DFT results

LAK gives RhSb₃Se₆S₂ in #12 a calculated energy band gap of 0.00 eV.
PET-OMat-S (machine-learned potential) predicts that a neutral Sb-site vacancy (site 1 of 2) in ordered AlP₀.₆₂₅Sb₀.₃₇₅ in #38 (32-atom supercell, elemental reference states) has a formation enthalpy of 2.59 eV.
SevenNet-0 (machine-learned potential) gives Ca2MgInO in P4/mmm (remark: doubtful: it relaxed to a cell whose proportions differ from the given one's by over 8%) a volume of 21.0 Å³/atom.
r2SCAN gives Cu replacing Pt (next to 4 Mn and 8 Pt) in YMnPt₆ in #123 (1 in every 24 substituted) an energy of substitution of 0.20 eV.
LDA predicts that the (100) surface plane of Ir₂Co in #12 (film thickness 9.3 Å) has a workfunction of 5.54 eV.
SevenNet-0 (machine-learned potential) predicts that BeCd3HgS5 in P1 has an E_form of -0.59 eV per atom.
r2SCAN predicts that neutral antisite Ta on the Ru sublattice (next to 8 Ru and 4 Ti) in TiTaRu₆ in #123 (32-atom supercell, elemental reference states) has a formation enthalpy of -0.85 eV.
HSE06 predicts that RaPdO₂ in #63 has a calculated largest energy gap near the Fermi level of 2.537 eV and a calculated gap between the highest occupied and lowest unoccupied levels of 2.537 eV.
HSE12s gives the (100) surface of Nb2NiGe2 in C2/m (4.3 Å film) a calculated energy band gap of 0.00 eV.
HSE06 gives W substituting for Ta in TaCo2 in Fd-3m (1 in 8) a density of states within about 0.4 eV of the Fermi energy of 0.737 states/eV per atom, a spin polarization around the Fermi energy of -5.36 % and a maximum local spin moment of 1.946 μ_B.
r2SCAN predicts that Sb substituting for Fe in cubic perovskite SrFeO3 in Pm-3m (1 in 7) has a cell length a of 3.871 angstrom, an average distance from the dopant site to its 6 nearest neighbors of 1.957 angstrom and a per-atom volume change ΔV/V0 of 3.498 %.
HSE06 gives InGa3P3As in Cm a calculated largest energy gap near the Fermi level of 1.872 eV and a calculated gap between the highest occupied and lowest unoccupied levels of 1.872 eV.